Simulation summary

Formula	Symmetry	System	Functional	Remark	Isotropic ⁷³Ge hyperfine constant [MHz]	b(⁷³Ge) (hyperfine tensor with A∥ = a + 2b) [MHz]
diamond-cubic Ge	#227	Ru_Ge defect, at the measured lattice, charge -1, spin 1/2, about C3v symmetry, nucleus: Ge with 4 Ge at 2.44 to 2.45 Å, 8.08 Å from the atom with the most spin, mean of 3 alike	HSE06	sensitive to the k-mesh; the isotropic part lacks core polarization	-9.69	-0.24